| Formula | Space group | Case | Method | Remark | Result | lab value |
|---|---|---|---|---|---|---|
| Cu-In-Sn compound Cu<sub>2</sub>InSn | Pmmn, No. 59 | input structure: Pmmn, No. 59 | PET-OMat-S (machine-learned potential) | - | bulk modulus B 70 GPa | - |
| La6Co2Pd | P-31m | P-31m order with 67% unlike pairs | AM05 | - | N(E) within ~0.4 eV of E<sub>F</sub> 1.079 states/eV per atom | - |
| V2WSiGe5 | P1 | -3.6% uniaxial strain along [010] | PBEsol | - | mean atomic volume 14 Å3/atom | - |
| Cu2MnTiS4 | Fmm2 | - | HSE06 | - | calculated bandgap energy 2.0 eV | - |
| LuSb2O4Cl | P4/mmm, No. 123 | - | r2SCAN | - | mean atomic volume 15 Å3/atom | - |
| Ba2SrCdTe4 | Imma | Imma order with 46% unlike pairs | PET-OMat-S (machine-learned potential) | - | E<sub>f</sub> -1.3 eV per atom | - |
| C<sub>29</sub>H<sub>23</sub>OP | Cc, No. 9 | - | HSE06+D3(BJ) | - | calculated bandgap energy 4.5 eV | - |
| HfTi<sub>2</sub>SnS<sub>8</sub> (hafnium titanium tin sulfide) | P3m1, No. 156 | P = 3 GPa | HSE06+D3 | - | mean atomic volume 20 Å3/atom | - |
| LuInCu<sub>2</sub>Te<sub>4</sub> (lutetium indium copper telluride) | P2/m, No. 10 | - | r2SCAN | - | mean atomic volume 28 Å3/atom | - |
| Ni-Au-Cu-In compound Ni<sub>2</sub>AuCuIn<sub>8</sub> | P422, No. 89 | - | r2SCAN | - | mean atomic volume 20 Å3/atom | - |
| KNaSr2Cl6 | R3 | - | HSE06 | - | average electron effective mass 0.44 m0 | - |
| selenium dioxide (SeO<sub>2</sub>) | Aea2, No. 41 | - | r²SCAN+D3(BJ) | - | mass density 3.876 g cm⁻³; mean nearest-neighbor separation 1.633 Å; lattice constant a 5.810 Å; b-axis lattice constant 5.636 Å; lattice parameter c 5.807 Å; mean bond length between the Se site and its 2 nearest neighbours 1.633 Å | SeO2 (downeyite, P42/mbc): density 4.15 g/cm³ |
| CaSnC<sub>2</sub>O<sub>6</sub> | R-3, No. 148 | +3% biaxial strain parallel to (0001) | QSGW | - | calculated E<sub>g</sub>^dir 6.954 eV | - |
| La<sub>3</sub>Sn<sub>4</sub>Ge<sub>2</sub> (lanthanum tin germanide) | C2/m, No. 12 | - | HSE06 | - | N(E) within ~0.2 eV of E<sub>F</sub> 0.380 states/eV per atom; polycrystalline shear modulus in the Voigt-Reuss-Hill approximation 31.00 GPa; VRH-averaged elastic modulus E 79.24 GPa; polycrystalline Poisson's ratio ν (Hill average) 0.278; longitudinal wave speed c<sub>L</sub> in a polycrystal 3.821 km s⁻¹; transverse wave speed c<sub>T</sub> in a polycrystalline solid 2.119 km s⁻¹ | - |
| C10F8 | P21/c | +2.4% uniaxial strain along [010], other dimensions held | rev-vdW-DF2 | doubtful | hole eff. mass (directional harmonic avg.) 8.410 m0 | - |
| Nb-Al-In compound Nb<sub>6</sub>AlIn | Pm-3, No. 200 | - | HSE06 | - | calculated bandgap energy 0.0 eV | - |
| Au-In-Sn compound Au<sub>6</sub>InSn | Cmmm, No. 65 | - | PET-MAD-S 1.6 (machine-learned potential) | - | mean atomic volume 19 Å3/atom | - |
| MgCd<sub>3</sub>Zn<sub>2</sub>Se<sub>6</sub> (magnesium cadmium zinc selenide) | Cm, No. 8 | -1% biaxial strain parallel to (001) | AK13 | - | average electron effective mass 0.23 m0 | - |
| In<sub>4</sub>Ga<sub>3</sub>P<sub>3</sub>As<sub>4</sub> | R3m, No. 160 | P = 4.5 GPa | r2SCAN | - | mean atomic volume 23 Å3/atom | - |
| Na<sub>2</sub>MgIBr<sub>3</sub> | Immm, No. 71 | P = 1.5 GPa | PBEsol | - | mean atomic volume 30 Å3/atom | - |
| BaScRhO<sub>6</sub> (barium scandium rhodium oxide) | P312, No. 149 | - | r2SCAN | - | mass density 4.537 g cm⁻³; lattice constant a 5.338 Å; lattice parameter c 5.654 Å | - |
| PbGe<sub>3</sub> (lead germanide) | P-4m2, No. 115 | -1% biaxial strain parallel to (110) | r2SCAN | - | mean atomic volume 27 Å3/atom | - |
| Ti-V-Mo compound TiV<sub>2</sub>Mo | Immm, No. 71 | lattice parameters set to TiV<sub>2</sub>Cr values | r2SCAN | - | N(E) within ~0.2 eV of E<sub>F</sub> 1.233 states/eV per atom; mean Fermi velocity ⟨v<sub>F</sub>⟩ 3.333 10⁵ m/s; polycrystalline shear modulus in the Voigt-Reuss-Hill approximation 64.20 GPa; VRH-averaged elastic modulus E 176.7 GPa; polycrystalline Poisson's ratio ν (Hill average) 0.376; longitudinal wave speed c<sub>L</sub> in a polycrystal 6.559 km s⁻¹ | - |
| Cr<sub>2</sub>BiTe<sub>6</sub> (chromium bismuth telluride) | P-31m, No. 162 | FM | HSE06 | - | net magnetic moment μ 0.5 Bohr magnetons per atom | - |
| chalcopyrite CdSnP2 | I-42d | +2% biaxial strain in the (100) plane | HSE06 | - | average electron effective mass 0.08 m0 | unstrained CdSnP2 (chalcopyrite, I-42d): electron mass 0.036 m_e (300 K) |
| In-Cu-Sn compound InCuSn<sub>8</sub> | C222, No. 21 | - | PET-OMat-S (machine-learned potential) | without LO-TO splitting | highest-frequency Γ mode without LO–TO splitting 142 cm⁻¹ | - |
| Ni-Sn compound Ni<sub>3</sub>Sn<sub>4</sub> | C2/m, No. 12 | -3.6% uniaxial deformation along [100] | PBEsol | doubtful: the average over energy may be far from the value at the Fermi level itself, and can even change the other way | N(E) within ~0.2 eV of E<sub>F</sub> 0.405 states/eV per atom | - |
| ZrIr2SiGe | I4mm | -4.5% uniaxial strain along [001], other dimensions held | SOGGA11 | - | N(E) within ~0.4 eV of E<sub>F</sub> 0.371 states/eV per atom; strain energy per atom 38.58 meV per atom; uniaxial stress (+ tensile, − compressive) -17.30 GPa | - |
| La<sub>2</sub>Mn<sub>2</sub>O<sub>5</sub> (lanthanum manganese oxide) | Pbam, No. 55 | - | HSE06 | - | net magnetic moment μ 0.9 Bohr magnetons per atom | - |
| In<sub>2</sub>GaSb<sub>3</sub> (indium gallium antimonide) | C2/m, No. 12 | ordered, space group C2/m | r2SCAN | - | mass density 6.898 g cm⁻³; mean nearest-neighbor separation 2.929 Å; angle between the a and c axes of the conventional cell 108.9 deg | - |
| ScGaNb<sub>2</sub>O<sub>8</sub> (scandium gallium niobium oxide) | P-1, No. 2 | +1.5% biaxial strain parallel to (010) | PBEsol | doubtful | average electron effective mass 2.94 m0 | - |
| MgZnPbMnO<sub>6</sub> | R3, No. 146 | - | B1WC | - | net magnetic moment μ 0.3 Bohr magnetons per atom | - |